When Li₂PO₂N [Cmc2₁] is calculated with r²SCAN, the P 3p PDOS per atom integrated over occupied states is 1.2, the occupied P 3p band center relative to the valence band maximum is -5.65 eV, the O 2p PDOS per atom integrated over occupied states is 5.2, the occupied O 2p band center relative to the valence band maximum is -3.10 eV, the N 2p PDOS per atom integrated over occupied states is 4.6 and the occupied N 2p band center relative to the valence band maximum is -2.62 eV.

When La₂Ag₅Cl₁₂ [P1̄] is calculated with r²SCAN+rVV10, the Ag 4d PDOS per atom integrated over occupied states is 9.8, the Ag 4d-band center vs. EF (occupied states) is -2.33 eV, the La 5d PDOS per atom integrated over occupied states is 1.5, the La 4f PDOS per atom integrated over occupied states is 0.2, the La 4f-band center vs. EF (occupied states) is -2.31 eV and the Cl 3p PDOS per atom integrated over occupied states is 5.5.